First-principles data

Formula & Space group & Theory & Enthalpy of formation [eV/atom] \\
\hline
RbTlO & C2/m & r²SCAN+rVV10 & -1.11 \\
Tb2SiO5 & P2_1/c & r2SCAN & -3.66 \\
In4CdSb4Se & Cm & r²SCAN+rVV10 & -0.28 \\
calcium niobium oxide (Ca5Nb4O15) & P-3c1 & r2SCAN & -3.15 \\